Simulation summary

crystal; space group; system; functional; remark; result
SrTeI₆; R3̄, no. 148; -; DFT-r2SCAN; -; "shear modulus G 7 GPa; modulus of elasticity 19 GPa"
Th₁₃N₁₄; R3̄m, no. 166; -; DFT-r2SCAN; -; "mass per unit volume 11.44 g/cm3; energy relative to competing phases 29 meV per atom; cohesive energy Ec 7.07 eV atom⁻¹; density of states at the Fermi level 0.39 per eV per atom"
Nb20Co3Pt6Si; Pm; -; DFT-r2SCAN; -; "max. atomic moment 1.53 μB; saturation magnetization 0.00 T; abs((N_↑ − N_↓)/(N_↑ + N_↓)) at EF 0.00 %; min(E_non-FM) − EFM -14 meV per magnetic atom"
Ni₄VW₃O₁₆; P2, no. 3; -; DFT-r2SCAN; -; "max. atomic moment 1.70 μB; min(E_non-FM) − EFM -6 meV per magnetic atom"
Ca8Gd15AuO32; C2/m; -; DFT-HSE06; the magnetic order is undecided; "max. atomic moment 6.87 μB; saturation magnetization 0.09 T; min(E_non-FM) − EFM -2 meV per magnetic atom"
Cs4MgCd5Te8; I222; -; r²SCAN+rVV10; -; mean atomic volume 37.8 Å3/atom
NiGe₂O₆; Pnma, no. 62; -; DFT-HSE06; -; theoretical band gap Eg 2.16 eV
RbCuSi₂; Fd3̄m, no. 227; (100) facet; DFT-r2SCAN; -; surface energy per unit area 0.42 J m-2
La₂Au₅Ge₃; Ibam, no. 72; -; DFT-r2SCAN; -; "shear modulus G 28 GPa; modulus of elasticity 76 GPa"
VIrSi; F4̄3m, no. 216; (210) facet; DFT-r2SCAN; -; surface energy per unit area 2.61 J m-2
LaEuNi₄; F4̄3m, no. 216; -; DFT-r2SCAN; -; "mass per unit volume 9.16 g/cm3; cohesive energy Ec 4.33 eV atom⁻¹; density of states at the Fermi level 0.862 per eV per atom"
Rh2Pd6ZnIn7; Fd-3m; (111) surface; r²SCAN+rVV10; -; surface energy per unit area 1.37 J m-2
LaAl₂N₃; Cmc2₁, no. 36; (310) facet; DFT-r2SCAN; -; surface energy per unit area 1.71 J m-2
K2Y3Cu4Sn4; R-3m; -; r²SCAN+rVV10; -; net magnetization 0.00 Bohr magnetons per atom
La₁₇ZrZn₁₇AlSi₁₈; Pmm2, no. 25; -; DFT-r2SCAN; -; mean atomic volume 22.3 Å3/atom
LiCuZnSiS4; I-4; -; DFT-r2SCAN; -; "mass per unit volume 3.29 g/cm3; energy relative to competing phases 12 meV per atom; cohesive energy Ec 3.84 eV atom⁻¹"
RbBiSiO₅; Pna2₁, no. 33; -; DFT-HSE06; -; theoretical minimum direct band gap 2.65 eV
SrTh₂(CN₂)₂N₂; R3̄m, no. 166; -; DFT-HSE06; -; theoretical band gap Eg 2.96 eV
SbAsSeS₂; P2₁/c, no. 14; -; DD-r²SCANH with spin-orbit coupling; -; minimum direct energy gap less the fundamental gap with the dielectric-dependent hybrid DD-r²SCANH 0.15 eV
CuHf3S6; P-31m; -; DFT-r2SCAN; -; net magnetization 0.00 Bohr magnetons per atom
Ca3IrO6; R-3; (21-31) surface; DFT-r2SCAN; may be polar; surface energy per unit area 1.22 J m-2
Ba₅AgSi₂O; I4/mcm, no. 140; -; DFT-HSE06; -; theoretical band gap Eg 0.00 eV
ZnBeS2; R3m; (01-18) surface; DFT-r2SCAN; -; surface energy per unit area 0.55 J m-2
Hf₃CoIrCuInSb₂; P3m1, no. 156; (0001) facet, treated as non-magnetic; DFT-r2SCAN; may be polar; surface energy per unit area 1.79 J m-2